First-principles data

Compound  Space group  Case  Functional  Remark  Result
CaNi5Al7  Imm2  neutral Ca-on-Al antisite (next to 5 Al, 2 Ca and 5 Ni), 26-atom cell, from the pure elements  PBEsol  -  defect formation enthalpy ΔH_f 2.5 eV
triclinic Ta2Mo9  P-1, no. 2  -  r2SCAN  -  enthalpy of formation -0.1 eV atom⁻¹
HfZr2O  Pnna  neutral Zr interstitial, 32-atom cell  LDA  -  D(E) averaged from about 0.4 eV below to about 0.4 eV above E_F 0.645 states/eV per atom
trigonal RbCoBiCl6  P312, no. 149  (11-20) slab, t_film = 13.4 Å  r²SCAN+rVV10  doubtful: it includes the strain energy of another functional's geometry  surface formation energy 0.2 J/m^2
tetragonal La4InTe3  I4/mmm, no. 139  -  r2SCAN  -  a-axis length 6.517 Å; lattice constant c 13.08 Å
orthorhombic Ag2TeS  Cmc21, no. 36  (100) slab, t_film = 4.4 Å  HSE06  -  calculated energy band gap 2.0 eV
orthorhombic Mg3CdSn2O8  Imm2, no. 44  neutral antisite cadmium on the tin sublattice (Cd_Sn), supercell size: 28 atoms  HSE06  -  calculated widest gap in the density of states around E_F 1.947 eV; calculated HOMO-LUMO energy gap ΔE_HL 0.277 eV; net spin magnetic moment per cell 1.999 Bohr magnetons; max. atomic spin moment m_s 0.332 Bohr magnetons
rhombohedral Cd5STe4  R3m, no. 160  (11-20) slab, t_film = 4.5 Å  LDA  doubtful: it includes the strain energy of another functional's geometry  surface formation energy 0.3 J/m^2
tetragonal NbW3Mo2  P4/mmm, no. 123  (101) slab, t_film = 12.0 Å  PBEsol  -  work function Φ 4.1 eV
tetragonal BaMg2Sb2  I4/mmm, no. 139  aluminum replacing magnesium (Al_Mg), sublattice concentration 1/18  HSE06  -  calculated widest gap in the density of states around E_F 0.729 eV; calculated HOMO-LUMO energy gap ΔE_HL 0.000 eV
tetragonal Sr4Mg3Al  P4/mmm, no. 123  (110) slab, t_film = 5.7 Å  SevenNet-0 (machine-learned potential)  -  surface formation energy 0.2 J/m^2
hexagonal FrCdCl3  P63/mmc, no. 194  selenium replacing chlorine (Se_Cl), sublattice concentration 1/18  r2SCAN  -  a-axis length 7.500 Å; lattice constant c 6.525 Å; average distance from the dopant site to its 2 nearest neighbors 2.715 Å; relative change in volume per atom 1.078 %